First-principles data

formula & space group & functional & result \\
\hline
C20H20MnN6O10 & P-1 & r2SCAN+rVV10 & distance between the nearest oxygen and hydrogen atoms 0.98 Å; distance between the nearest nitrogen and hydrogen atoms 1.02 Å; distance between the nearest carbon and hydrogen atoms 1.07 Å; distance between the nearest oxygen and nitrogen atoms 1.23 Å; distance between the nearest carbon and oxygen atoms 1.26 Å; distance between the nearest carbon and nitrogen atoms 1.33 Å \\
La-Pd-In compound LaPd5In2 & Immm, #71 & DFT-r2SCAN & distance between the nearest palladium and indium atoms 2.67 Å; distance between the nearest lanthanum and palladium atoms 2.89 Å \\